First-principles data

With RPBE on rescaled r²SCAN geometries, we obtain for the Cu-Cu pair (Cu on Mo's site) in Mo in Im-3m (108-site supercell) (remark: the same calculation in r2SCAN missed its lab check on indium's pairs in Cu and Ag) a binding energy (most stable structure identified, positive for attraction and negative for repulsion) of 0.191 eV.
With r2SCAN meta-GGA, we obtain for the Ru-Ti pair (Ru on Cu's site and Ti on Cu's site) in Cu in Fm-3m (108-site supercell) (remark: this method missed its lab check on indium's pairs in Cu and Ag; the interaction reaches far, so further shells and periodic images may matter) a binding energy (most stable structure identified, positive for attraction and negative for repulsion) of 0.808 eV.